Computed values

compound, case, theory, remark, result
"Y-substituted ZnO (P63mc, Zn-site dopant fraction 2.78%, dopant concentration 1.2×10²¹ cm⁻³)", "periodic dopants in the neutral charge state, lattice vectors of the r2SCAN-relaxed undoped host, spin-orbit effects omitted", TASK on r2SCAN geometries, not checked against measurements, "band velocity relative to the undoped band's (corrected for the array's band folding, at the Fermi surface) 1; spectral weight kept by the unfolded band (at the Fermi surface) 97 %; share of the band on Y (at the Fermi surface) 1.3 %; share of the band on the replaced atom before doping (at the Fermi surface) 1.2 %"
InGaZnO₄ (space group R3m) doped with 3.1×10²¹ cm⁻³ Ce on 25% of the In sites, "Ga and Zn ordered into separate layers, periodic impurities in the neutral charge state, lattice vectors from r2SCAN before doping, SOC off", TASK on r2SCAN geometries, "not checked against measurements; dopant states pin the Fermi level, so the carrier count is an estimate", "band velocity relative to the undoped band's (corrected for the array's band folding, conduction band, at the level that 0.5 electrons per dopant would reach) 1; spectral weight kept by the unfolded band (conduction band, at the level that 0.5 electrons per dopant would reach) 86 %; share of the band on Ce (conduction band, at the level that 0.5 electrons per dopant would reach) 4.3 %; share of the band on the replaced atom before doping (conduction band, at the level that 0.5 electrons per dopant would reach) 5.9 %"
"Ge:N (Fd-3m, [N] = 2.0×10²⁰ cm⁻³, 0.463% of Ge sites)", "neutral dopants arranged periodically, fixed undoped r2SCAN cell, without spin-orbit interaction, Ec evaluated at L", r2SCAN meta-GGA, not checked against measurements, "band velocity relative to the undoped band's (corrected for the array's band folding, conduction band, at the level that one electron per dopant would reach) 0.79; spectral weight kept by the unfolded band (conduction band, at the level that one electron per dopant would reach) 77 %; share of the band on N (conduction band, at the level that one electron per dopant would reach) 1.8 %; share of the band on the replaced atom before doping (conduction band, at the level that one electron per dopant would reach) 0.5 %"
"heavily bismuth-doped 3C-SiC (F-43m, doping concentration 3.0×10²¹ cm⁻³, 6.25% C-site substitution)", "periodic dopants in the neutral charge state, lattice vectors of the r2SCAN-relaxed undoped host, spin-orbit effects omitted", LAK on r2SCAN geometries, "not checked against measurements; the mass is rough, as the band is strongly mixed", "band velocity relative to the undoped band's (corrected for the array's band folding, at the Fermi surface) 1.08"
bulk SnO₂ (P42/mnm) in which Cl substitutes for 2.08 mol% of the O (dopant density 1.1×10²¹ cm⁻³), "periodically arranged neutral dopants, cell fixed to the undoped r2SCAN one, site point group mm2, spin-orbit interaction omitted", HSE06 on r2SCAN geometries, "not checked against measurements; another form is close in energy, and other methods may prefer it", "band velocity relative to the undoped band's (corrected for the array's band folding, at the Fermi surface) 1.02; spectral weight kept by the unfolded band (at the Fermi surface) 97 %; share of the band on Cl (at the Fermi surface) 1.4 %; share of the band on the replaced atom before doping (at the Fermi surface) 0.9 %"
"Zn-doped InAs (F-43m, 5.6×10²⁰ cm⁻³, 3.12% of In sites substituted)", "periodic doping, neutral charge state, lattice vectors held at pristine r2SCAN+rVV10 values, SOC off", TASK on r2SCAN geometries, not checked against measurements, "band velocity relative to the undoped band's (corrected for the array's band folding, at the Fermi surface) 0.99; spectral weight kept by the unfolded band (at the Fermi surface) 98 %; share of the band on Zn (at the Fermi surface) 1.6 %; share of the band on the replaced atom before doping (at the Fermi surface) 0.8 %"
SiGe (F-43m) with Ga on 1.56% of the Ge sites (3.7×10²⁰ cm⁻³), "ordered alloy, periodic array of neutral dopants, at the undoped r2SCAN lattice, no spin-orbit coupling", r2SCAN meta-GGA, not checked against measurements, "band velocity relative to the undoped band's (corrected for the array's band folding, at the Fermi surface) 0.99; spectral weight kept by the unfolded band (at the Fermi surface) 95 %; share of the band on Ga (at the Fermi surface) 2.7 %; share of the band on the replaced atom before doping (at the Fermi surface) 0.9 %"
"Si:Ge (Fd-3m, [Ge] = 9.2×10²⁰ cm⁻³, 1.85% of Si sites)", "periodic dopants in the neutral charge state, lattice vectors of the r2SCAN-relaxed undoped host, spin-orbit effects omitted", TASK on r2SCAN geometries, not checked against measurements, "band velocity relative to the undoped band's (corrected for the array's band folding, conduction band, at the level that one electron per dopant would reach) 1; spectral weight kept by the unfolded band (conduction band, at the level that one electron per dopant would reach) 99 %; share of the band on Ge (conduction band, at the level that one electron per dopant would reach) 2.1 %; share of the band on the replaced atom before doping (conduction band, at the level that one electron per dopant would reach) 1.9 %"
bulk SnO₂ (P42/mnm) in which Si substitutes for 6.25 mol% of the Sn (dopant density 1.7×10²¹ cm⁻³), "periodic dopants in the neutral charge state, lattice vectors of the r2SCAN-relaxed undoped host, spin-orbit effects omitted", TASK on r2SCAN geometries, not checked against measurements, "band velocity relative to the undoped band's (corrected for the array's band folding, conduction band, at the level that one electron per dopant would reach) 0.98; spectral weight kept by the unfolded band (conduction band, at the level that one electron per dopant would reach) 97 %; share of the band on Si (conduction band, at the level that one electron per dopant would reach) 1.1 %; share of the band on the replaced atom before doping (conduction band, at the level that one electron per dopant would reach) 3.3 %"
"Si-doped InAs (F-43m, 5.6×10²⁰ cm⁻³, 3.12% of As sites substituted)", "periodic doping, neutral charge state, lattice vectors held at pristine r2SCAN+rVV10 values, SOC off", HSE06 on r2SCAN geometries, not checked against measurements, "band velocity relative to the undoped band's (corrected for the array's band folding, at the Fermi surface) 1.01; spectral weight kept by the unfolded band (at the Fermi surface) 90 %; share of the band on Si (at the Fermi surface) 4.9 %; share of the band on the replaced atom before doping (at the Fermi surface) 2.3 %"
"Ge:As (Fd-3m, [As] = 2.0×10²⁰ cm⁻³, 0.463% of Ge sites)", "neutral dopants arranged periodically, fixed undoped r2SCAN cell, without spin-orbit interaction, Ec evaluated at L", r2SCAN meta-GGA, not checked against measurements, "band velocity relative to the undoped band's (corrected for the array's band folding, at the Fermi surface) 0.97; spectral weight kept by the unfolded band (at the Fermi surface) 93 %; share of the band on As (at the Fermi surface) 2.0 %; share of the band on the replaced atom before doping (at the Fermi surface) 0.5 %"
InGaZnO4 (R3m) with Al on 11.1% of the In sites (1.4×10²¹ cm⁻³), "crystal with Ga and Zn in separate layers, periodic array of neutral dopants, at the undoped r2SCAN lattice, no spin-orbit coupling", HSE06 on r2SCAN geometries, not checked against measurements, "band velocity relative to the undoped band's (corrected for the array's band folding, conduction band, at the level that one electron per dopant would reach) 0.99; spectral weight kept by the unfolded band (conduction band, at the level that one electron per dopant would reach) 98 %; share of the band on Al (conduction band, at the level that one electron per dopant would reach) 0.7 %; share of the band on the replaced atom before doping (conduction band, at the level that one electron per dopant would reach) 2.9 %"
"Ga-doped InAs (F-43m, 6.25% of In sites substituted, 1.1×10²¹ cm⁻³)", "periodic doping, neutral charge state, lattice vectors held at pristine r2SCAN+rVV10 values, SOC off", TASK on r2SCAN geometries, not checked against measurements, "band velocity relative to the undoped band's (corrected for the array's band folding, conduction band, at the level that one electron per dopant would reach) 1; spectral weight kept by the unfolded band (conduction band, at the level that one electron per dopant would reach) 98 %; share of the band on Ga (conduction band, at the level that one electron per dopant would reach) 4.7 %; share of the band on the replaced atom before doping (conduction band, at the level that one electron per dopant would reach) 3.2 %"
2H-WSe₂ (space group P63/mmc) with Nb replacing 2% of the W atoms (3.2×10²⁰ cm⁻³), "non-SOC calculation, bulk layered phase, ordered array of charge-neutral dopants, undoped lattice constants from r2SCAN+rVV10", r2SCAN on r2SCAN+rVV10 geometries, not checked against measurements, "band velocity relative to the undoped band's (corrected for the array's band folding, at the Fermi surface) 0.97; spectral weight kept by the unfolded band (at the Fermi surface) 84 %; share of the band on Nb (at the Fermi surface) 5.1 %; share of the band on the replaced atom before doping (at the Fermi surface) 1.4 %"
Ge (Fd-3m) with As on 3.12% of the Ge sites (1.4×10²¹ cm⁻³), "periodic array of neutral dopants, at the undoped r2SCAN lattice, no spin-orbit coupling, conduction band edge taken at L", TASK on r2SCAN geometries, not checked against measurements, "band velocity relative to the undoped band's (corrected for the array's band folding, at the Fermi surface) 0.99; spectral weight kept by the unfolded band (at the Fermi surface) 81 %; share of the band on As (at the Fermi surface) 8.5 %; share of the band on the replaced atom before doping (at the Fermi surface) 3.1 %"
4H-SiC (P63mc) with Sn on 2.78% of the Si sites (1.3×10²¹ cm⁻³), "periodic array of neutral dopants, site beside 4 C (hexagonal), at the undoped r2SCAN lattice, site symmetry 3m, no spin-orbit coupling", LAK on r2SCAN geometries, "not checked against measurements; another form is close in energy, and other methods may prefer it", "band velocity relative to the undoped band's (corrected for the array's band folding, conduction band, at the level that one electron per dopant would reach) 1; spectral weight kept by the unfolded band (conduction band, at the level that one electron per dopant would reach) 96 %; share of the band on Sn (conduction band, at the level that one electron per dopant would reach) 2.3 %; share of the band on the replaced atom before doping (conduction band, at the level that one electron per dopant would reach) 1.9 %"
InGaZnO₄ (space group R3m) doped with 3.1×10²¹ cm⁻³ Al on 25% of the In sites, "Ga and Zn ordered into separate layers, periodic impurities in the neutral charge state, lattice vectors from r2SCAN before doping, SOC off", LAK on r2SCAN geometries, not checked against measurements, "band velocity relative to the undoped band's (corrected for the array's band folding, conduction band, at the level that one electron per dopant would reach) 0.96; spectral weight kept by the unfolded band (conduction band, at the level that one electron per dopant would reach) 95 %; share of the band on Al (conduction band, at the level that one electron per dopant would reach) 1.3 %; share of the band on the replaced atom before doping (conduction band, at the level that one electron per dopant would reach) 5.9 %"
"heavily phosphorus-doped 3C-SiC (F-43m, doping concentration 1.5×10²¹ cm⁻³, 3.12% Si-site substitution)", "periodic dopants in the neutral charge state, lattice vectors of the r2SCAN-relaxed undoped host, spin-orbit effects omitted", TASK on r2SCAN geometries, not checked against measurements, "band velocity relative to the undoped band's (corrected for the array's band folding, at the Fermi surface) 0.99; spectral weight kept by the unfolded band (at the Fermi surface) 97 %; share of the band on P (at the Fermi surface) 5.7 %; share of the band on the replaced atom before doping (at the Fermi surface) 2.3 %"
"Mg-doped InAs (F-43m, 6.25% of In sites substituted, 1.1×10²¹ cm⁻³)", "periodic doping, neutral charge state, lattice vectors held at pristine r2SCAN+rVV10 values, SOC off", HSE06 on r2SCAN geometries, not checked against measurements, "band velocity relative to the undoped band's (corrected for the array's band folding, at the Fermi surface) 0.96; spectral weight kept by the unfolded band (at the Fermi surface) 97 %; share of the band on Mg (at the Fermi surface) 0.6 %; share of the band on the replaced atom before doping (at the Fermi surface) 1.7 %"
3C-SiC (F-43m) with Bi on 3.7% of the C sites (1.8×10²¹ cm⁻³), "periodic array of neutral dopants, at the undoped r2SCAN lattice, no spin-orbit coupling", LAK on r2SCAN geometries, "not checked against measurements; the mass is rough, as the band is strongly mixed", "band velocity relative to the undoped band's (corrected for the array's band folding, at the Fermi surface) 1.04"
"Mg-doped InP (F-43m, 6.1×10²⁰ cm⁻³, 3.12% of In sites substituted)", "periodic doping, neutral charge state, lattice vectors held at pristine r2SCAN+rVV10 values, SOC off", r2SCAN meta-GGA, not checked against measurements, "band velocity relative to the undoped band's (corrected for the array's band folding, at the Fermi surface) 0.97; spectral weight kept by the unfolded band (at the Fermi surface) 98 %; share of the band on Mg (at the Fermi surface) 0.3 %; share of the band on the replaced atom before doping (at the Fermi surface) 0.8 %"
InGaZnO₄ (R3m) with [Zr_In] = 7.7×10²⁰ cm⁻³ (6.25% of all In sites), "Ga and Zn ordered into separate layers, periodic impurities in the neutral charge state, lattice vectors from r2SCAN before doping, SOC off", r2SCAN meta-GGA, not checked against measurements, "band velocity relative to the undoped band's (corrected for the array's band folding, at the Fermi surface) 0.99; spectral weight kept by the unfolded band (at the Fermi surface) 98 %; share of the band on Zr (at the Fermi surface) 0.4 %; share of the band on the replaced atom before doping (at the Fermi surface) 1.8 %"
InP (F-43m) with Si on 3.7% of the P sites (7.3×10²⁰ cm⁻³), "periodic array of neutral dopants, at the undoped r2SCAN+rVV10 lattice, no spin-orbit coupling", HSE06 on r2SCAN geometries, not checked against measurements, "band velocity relative to the undoped band's (corrected for the array's band folding, at the Fermi surface) 0.99; spectral weight kept by the unfolded band (at the Fermi surface) 73 %; share of the band on Si (at the Fermi surface) 10 %; share of the band on the replaced atom before doping (at the Fermi surface) 2.7 %"
InGaZnO₄ (space group R3m) doped with 3.1×10²¹ cm⁻³ B on 25% of the In sites, "crystal with separate Ga and Zn layers, neutral dopants in a periodic supercell, undoped r2SCAN lattice parameters, Cs site symmetry, without SOC", r2SCAN meta-GGA, not checked against measurements; the host is distorted throughout the cell, "band velocity relative to the undoped band's (corrected for the array's band folding, conduction band, at the level that one electron per dopant would reach) 0.93; spectral weight kept by the unfolded band (conduction band, at the level that one electron per dopant would reach) 77 %; share of the band on B (conduction band, at the level that one electron per dopant would reach) 0.8 %; share of the band on the replaced atom before doping (conduction band, at the level that one electron per dopant would reach) 6.0 %"